Crystal, Theory, Remark, Result
"Al0.75Ga0.25As0.5625Sb0.4375/In0.125Al0.875As0.5625Sb0.4375 interface, coherently strained to (001)-oriented InP", HSE06 with spin–orbit coupling, -, CBO (In0.125Al0.875As0.5625Sb0.4375 relative to Al0.75Ga0.25As0.5625Sb0.4375) -0.0298 eV; VBO (Al0.75Ga0.25As0.5625Sb0.4375 relative to In0.125Al0.875As0.5625Sb0.4375) 0.0423 eV; calculated band gap of Al0.75Ga0.25As0.5625Sb0.4375 1.54 eV; calculated band gap of In0.125Al0.875As0.5625Sb0.4375 1.56 eV
"lanthanum indate/strontium stannate interface, coherently strained to (001)-oriented SrSnO3", a dielectric-dependent hybrid with spin–orbit coupling, this method failed a lab check: barrier for electrons, CBO (SrSnO3 relative to LaInO3) -1.39 eV
CdTe/Zn0.1875Cd0.4375Mg0.375Te on CdTe(001), HSE06 with spin–orbit coupling, -, CBO (Zn0.1875Cd0.4375Mg0.375Te relative to CdTe) 0.364 eV; VBO (CdTe relative to Zn0.1875Cd0.4375Mg0.375Te) 0.204 eV; calculated band gap of CdTe 1.27 eV; calculated band gap of Zn0.1875Cd0.4375Mg0.375Te 1.83 eV
"β-(AlxGa1−x)2O3 (x = 0.125)/β-Ga2O3 interface, coherently strained to (010)-oriented β-AlIn0.5Ga0.5O3", a dielectric-dependent hybrid with spin–orbit coupling, -, CBO (β-Ga2O3 relative to β-Al0.25Ga1.75O3) -0.229 eV; calculated band gap of β-Al0.25Ga1.75O3 5.13 eV; calculated band gap of β-Ga2O3 4.93 eV
Al0.6875Ga0.3125N/Al0.3125Ga0.6875N on AlN(10−10), HSE06 with spin–orbit coupling, -, CBO (Al0.3125Ga0.6875N relative to Al0.6875Ga0.3125N) -0.433 eV; calculated band gap of Al0.6875Ga0.3125N 4.86 eV; calculated band gap of Al0.3125Ga0.6875N 4.09 eV
In0.625Ga0.375As/In0.4375Al0.5625As0.6875Sb0.3125 on InAs0.5625P0.4375(001), HSE06 with spin–orbit coupling, -, CBO (In0.4375Al0.5625As0.6875Sb0.3125 relative to In0.625Ga0.375As) 0.785 eV; VBO (In0.625Ga0.375As relative to In0.4375Al0.5625As0.6875Sb0.3125) -0.00903 eV; calculated band gap of In0.625Ga0.375As 0.390 eV; calculated band gap of In0.4375Al0.5625As0.6875Sb0.3125 1.17 eV
"In0.3125Al0.3125Ga0.375As0.25Sb0.75/InxAl1−xAs (x = 0.875) interface, coherently strained to (110)-oriented InAs", HSE06 with spin–orbit coupling, -, CBO (In0.875Al0.125As relative to In0.3125Al0.3125Ga0.375As0.25Sb0.75) -0.800 eV; VBO (In0.3125Al0.3125Ga0.375As0.25Sb0.75 relative to In0.875Al0.125As) 0.486 eV; calculated band gap of In0.3125Al0.3125Ga0.375As0.25Sb0.75 0.771 eV; calculated band gap of In0.875Al0.125As 0.457 eV
β-Al0.75In0.5Ga0.75O3/β-Al0.75In0.25GaO3 on β-Ga2O3(−201), a dielectric-dependent hybrid with spin–orbit coupling, -, CBO (β-Al0.75In0.25GaO3 relative to β-Al0.75In0.5Ga0.75O3) 0.326 eV; calculated band gap of β-Al0.75In0.5Ga0.75O3 4.97 eV; calculated band gap of β-Al0.75In0.25GaO3 5.53 eV
"AlP1−xSbx (x = 0.875)/indium arsenide interface, coherently strained to (001)-oriented InAs", HSE06 with spin–orbit coupling, -, CBO (InAs relative to AlP0.125Sb0.875) -1.27 eV; VBO (AlP0.125Sb0.875 relative to InAs) 0.148 eV; calculated band gap of AlP0.125Sb0.875 1.42 eV; calculated band gap of InAs 0.300 eV
GaAs/In0.1875Al0.8125As on GaAs(001), HSE06 with spin–orbit coupling, -, CBO (In0.1875Al0.8125As relative to GaAs) 0.140 eV; VBO (GaAs relative to In0.1875Al0.8125As) 0.404 eV; calculated band gap of GaAs 1.30 eV; calculated band gap of In0.1875Al0.8125As 1.85 eV
Al0.0625Ga0.9375N/In0.25Ga0.75N on GaN(0001), HSE06 with spin–orbit coupling, -, CBO (In0.25Ga0.75N relative to Al0.0625Ga0.9375N) -0.728 eV; calculated band gap of Al0.0625Ga0.9375N 3.35 eV; calculated band gap of In0.25Ga0.75N 2.30 eV
"Si0.03125Ge0.875Sn0.09375/Si1−xGex (x = 0.25) interface, coherently strained to (001)-oriented Ge0.96875Sn0.03125", HSE06 with spin–orbit coupling, -, CBO (Si0.75Ge0.25 relative to Si0.03125Ge0.875Sn0.09375) -0.559 eV; VBO (Si0.03125Ge0.875Sn0.09375 relative to Si0.75Ge0.25) 0.488 eV; calculated band gap of Si0.03125Ge0.875Sn0.09375 0.527 eV; calculated band gap of Si0.75Ge0.25 0.456 eV
SrHfO3/SrZr0.75Sn0.25O3 on KTa0.75Sb0.25O3(001), a dielectric-dependent hybrid with spin–orbit coupling, this method failed a lab check: barrier for electrons, CBO (SrZr0.75Sn0.25O3 relative to SrHfO3) 0.0134 eV
"AlxGa1−xP (x = 0.0625)/AlxGa1−xP (x = 0.9375) interface, coherently strained to (001)-oriented Al0.1875Ga0.8125P", HSE06 with spin–orbit coupling, -, CBO (Al0.9375Ga0.0625P relative to Al0.0625Ga0.9375P) -0.526 eV; VBO (Al0.0625Ga0.9375P relative to Al0.9375Ga0.0625P) 0.516 eV; calculated band gap of Al0.0625Ga0.9375P 2.22 eV; calculated band gap of Al0.9375Ga0.0625P 2.21 eV
In0.6875Ga0.3125As0.625P0.375/In0.0625Al0.9375As on InP(001), HSE06 with spin–orbit coupling, -, CBO (In0.0625Al0.9375As relative to In0.6875Ga0.3125As0.625P0.375) 0.618 eV; VBO (In0.6875Ga0.3125As0.625P0.375 relative to In0.0625Al0.9375As) 0.205 eV; calculated band gap of In0.6875Ga0.3125As0.625P0.375 0.836 eV; calculated band gap of In0.0625Al0.9375As 1.66 eV
"ZnS1−xTex (x = 0.8125)/MgSe1−xTex (x = 0.125) interface, coherently strained to (001)-oriented ZnTe", HSE06 with spin–orbit coupling, -, CBO (MgSe0.875Te0.125 relative to ZnS0.1875Te0.8125) 0.0434 eV; VBO (ZnS0.1875Te0.8125 relative to MgSe0.875Te0.125) 1.20 eV; calculated band gap of ZnS0.1875Te0.8125 1.78 eV; calculated band gap of MgSe0.875Te0.125 3.03 eV